Computed values

Task: estimate the PBEsol ΔSCF on r2SCAN+rVV10 geometries result for a surface Hf atom (bonded to 6 O, and to F of the adsorbate; 1.8 Å below the adsorbate-free surface's top heavy atom; one of 2 alike) beside intact adsorbed TiF4 on hydroxylated (-111) surface of monoclinic HfO<sub>2</sub> with 2.3 terminal and 2.3 bridging OH groups per nm² (surface coverage 0.76 nm⁻²) (remark: its lab check passed, but had no case like this; less sure for a transition metal in a compound).
Answer: Hf 4f7/2 chemical shift referenced to the substrate's own Hf 4f7/2 line 0.19 eV